Relaxed structures from a DFT study of the gas-phase oxidative addition Ru(C6H6) + CH4 → RuH(C6H6)(CH3)

They can include metastable forms and fragments. Learned potentials proposed many of the starting structures.

A free molecule (7 C, 10 H and 1 Ru atoms, singlet), relaxed in ωB97X-D3(BJ):
18
pbc="F F F"
Ru -0.099 0.719 0.118
C -1.997 1.269 -0.418
H -2.705 0.439 -0.591
H -2.141 2.028 -1.199
H -2.275 1.755 0.552
C 0.173 -1.151 1.385
H -0.3 -1.417 2.333
C -0.44 -1.5 0.176
H -1.387 -2.044 0.171
C 0.112 -0.998 -1.047
H -0.402 -1.17 -1.994
C 1.347 -0.271 -1.035
H 1.754 0.109 -1.973
C 2.017 -0.004 0.196
H 2.938 0.58 0.212
C 1.383 -0.375 1.395
H 1.812 -0.067 2.351
H 0.21 2.098 -0.635
